RaF₂ (space group P4/nmm) was studied in r2SCAN0, where its net magnetic moment equals 0.00 μB per atom.